Computed values

Li6YLuBi4 (space group C2/m) | r2SCAN | mass density 7.058 g/cm^3 | nearest-neighbor distance averaged over all atoms 2.858 Å | lattice constant a 16.59 Å | unit-cell parameter b 4.620 Å | c lattice constant 7.993 Å | β angle of the conventional unit cell 118.8 deg
HfTi2Ru3Fe3Ge3 (space group Imm2) | r2SCAN | mass density 10.01 g/cm^3 | nearest-neighbor distance averaged over all atoms 2.553 Å | lattice constant a 4.221 Å | unit-cell parameter b 12.66 Å | c lattice constant 5.976 Å | average distance from Ti to its 8 nearest neighbors 2.568 Å